Simulation summary

formula & space group & theory & result \\
\hline
Sc3Ga4 & I4/mmm & r2SCAN & product of resistivity and electron mean free path along the least favourable axis 13.9 ×10⁻¹⁶ Ω m² \\
Y15Si9C & P63mc & r2SCAN & zz component of the C electric-field-gradient tensor in its principal axis system -0.09 ×10²¹ V/m²; electric field gradient asymmetry η at the carbon nucleus 0.00 \\
Na2PdC2 & P-3m1 & r2SCAN shifted to the HSE06 gap & calculated optical absorption onset relative to Eg 0.42 eV; direct absorption edge (α = 10 μm⁻¹) 2.11 eV; η_max of an ideal 0.5 μm thick solar cell (direct transitions only) 18.1 % \\
BaCo(SeO3)2 & C2/c & r2SCAN+U & stiffness matrix element C46 -10.8 GPa \\
KAcTiS4 & P21/m & r2SCAN+rVV10 & hull distance 12 meV/atom; cohesive energy (E_coh) 5.07 eV per atom; calculated density 3.80 g/cm3; SOC-corrected formation energy -1.924 eV per atom \\
ordered CaTiGe0.25Si0.75O5 & P1 & r2SCAN & calculated band-gap energy 3.40 eV \\
Zr2VMo3 & R-3m & r2SCAN & unscreened Drude plasma frequency ħω_p 4.44 eV; minimum principal-axis bare plasma energy ħω_p,min 3.65 eV; first (lowest) plasmon energy 10.24 eV; quasi-static Q_LSPR (−ε1/ε2) at 633 nm 0.00; solar absorptance at zero transmittance 36 %; daylight transmission at 10 nm thickness 12 % \\
C13H7ClF3NO2S & P-1 & r2SCAN+rVV10 shifted to the HSE06 gap & direct absorption edge (α = 1 μm⁻¹) 3.02 eV; calculated optical absorption onset relative to Eg 0.07 eV; direct absorption edge (α = 10 μm⁻¹) 3.03 eV; α_dir(589 nm) 0.00 per μm; η_max of an ideal 0.5 μm thick solar cell (direct transitions only) 3.6 % \\
Ca2Ir2ZnGe3 & Cm & r2SCAN & zz component of the Zn electric-field-gradient tensor in its principal axis system 6.44 ×10²¹ V/m²; electric field gradient asymmetry η at the zinc nucleus 0.32; unsigned quadrupole coupling constant (QCC) of Zn 19.0 MHz; position of the highest-frequency peak in the zinc NQR spectrum 5.59 MHz \\
Sc6Au5Sn & Immm & r2SCAN & Sn 5p orbital occupancy per atom 3.4; centre of gravity of the occupied Sn 5p states with respect to the Fermi energy -2.95 eV \\
LaMnC2 & Amm2 & r2SCAN & La 5d orbital occupancy per atom 2.0; centre of gravity of the occupied La 5d states with respect to the Fermi energy -3.22 eV; La 4f orbital occupancy per atom 0.2; centre of gravity of the occupied La 4f states with respect to the Fermi energy -2.12 eV; Mn 3d orbital occupancy per atom 5.5; centre of gravity of the occupied Mn 3d states with respect to the Fermi energy -2.74 eV \\
Mg2TaVO6 & P21/m & r2SCAN+U & net magnetization 0.00 μB per atom \\
Co5Pd & Cmmm & r2SCAN & ε″ (interband, 3 eV) 12; ε″ (interband, 5 eV) 5.5 \\
Ca2Ag3InGa4 & P-4m2 & r2SCAN & bulk modulus K 65 GPa \\
ordered Na0.5Li0.5ScF4 & Cmmm & r2SCAN & hull distance 49 meV/atom; cohesive energy (E_coh) 5.31 eV per atom; calculated density 2.98 g/cm3 \\
TaCoRh & P63/mmc & r2SCAN & Ta 5d PDOS at EF (states/eV/Ta atom) 0.29; Co 3d PDOS at EF (states/eV/Co atom) 0.49; Rh 4d PDOS at EF (states/eV/Rh atom) 0.54 \\
Zn2GaAsO6 & C2/c & r2SCAN & G 64.4 GPa; E 172 GPa; Poisson's ratio (μ) 0.34; calculated density 5.89 g/cm3; bulk modulus 174 GPa; universal anisotropy index A^U 1.6 \\
Rb2Mg(H2P2O7)2·2H2O & P-1 & r2SCAN & stiffness matrix element C44 10.9 GPa; stiffness matrix element C55 7.8 GPa; stiffness matrix element C66 9.4 GPa; stiffness matrix element C14 0.1 GPa; stiffness matrix element C15 2.6 GPa; stiffness matrix element C16 6.7 GPa \\
La2Y3Au4 & P21/c & r2SCAN & density of states at the Fermi level 1.01 per eV per atom \\
SnTe2Se & Cmcm & HSE06 & calculated Eg (with SOC) 0.00 eV \\
CsTl2AgI4 & Cmcm & r2SCAN+rVV10 & zz component of the Cs electric-field-gradient tensor in its principal axis system 0.30 ×10²¹ V/m²; electric field gradient asymmetry η at the cesium nucleus 0.92; unsigned quadrupole coupling constant (QCC) of Cs 0.025 MHz; position of the highest-frequency peak in the cesium NQR spectrum 0.005 MHz; zz component of the Tl electric-field-gradient tensor in its principal axis system 2.47 ×10²¹ V/m²; electric field gradient asymmetry η at the thallium nucleus 0.29 \\
germanium monosulfide & P3m1 & r2SCAN+rVV10 & ab-plane effective electron mass 0.37 m0; electron effective mass along [001] 0.58 m0 \\
ordered PrOI0.5Br0.5 & P4mm & r2SCAN+rVV10 & m* of holes parallel to the (001) plane 0.95 m0; effective hole mass along the crystallographic c axis 2.7 m0 \\
Na2FeF5 & C2/c & r2SCAN+U shifted to the HSE06 gap & n(0) 1.43; optical permittivity ε_opt 2.03; index of refraction at 589 nm 1.44; static electronic birefringence 0.029; optical birefringence at 589 nm 0.031; constringence 46 \\
scandium oxide & R-3c & r2SCAN & electron density-of-states effective mass 7.8 m0; effective conduction band density of states (300 K) 5.5e+20 cm⁻³; spacing of the two lowest CBs 0.00 eV; mh* 5.4 m0; hole DOS effective mass 9.7 m0; valence-band effective DOS at 300 K 7.6e+20 cm⁻³ \\
SrSeO4 & I41/a & r2SCAN & K/μ 2.17; longitudinal acoustic velocity 5.21 km/s; transverse elastic wave velocity vt 2.78 km/s; Debye-averaged speed of sound 3.11 km/s; Debye characteristic temperature 385 K; minimum lattice contribution to the thermal conductivity 1.0 W/m-K \\
La8GeSb5 & I-4 & r2SCAN+rVV10 & minimum La–Ge interatomic distance 3.08 Å; minimum La–Sb interatomic distance 3.21 Å \\
VAu3 & P4/nmm & r2SCAN & stiffness matrix element C11 139 GPa; stiffness matrix element C12 126 GPa; stiffness matrix element C13 121 GPa; stiffness matrix element C33 204 GPa; stiffness matrix element C44 52.2 GPa; stiffness matrix element C66 84.1 GPa \\
Ti4Nb3Bi & P4/mmm & r2SCAN & L* 78; color coordinate a* 1; CIELAB b* 3; chroma in the CIE L*a*b* colour space 3 \\
La2MgPt4Sn3 & P-4m2 & r2SCAN & product of resistivity and electron mean free path along the least favourable axis 44.8 ×10⁻¹⁶ Ω m² \\
LaPd4Sn12 & Im-3 & r2SCAN & calculated band-gap energy 0.00 eV \\
ThHSI & R3m & r2SCAN+rVV10 & zz component of the I electric-field-gradient tensor in its principal axis system 5.92 ×10²¹ V/m²; electric field gradient asymmetry η at the iodine nucleus 0.00; unsigned quadrupole coupling constant (QCC) of I 98.5 MHz; position of the highest-frequency peak in the iodine NQR spectrum 29.6 MHz \\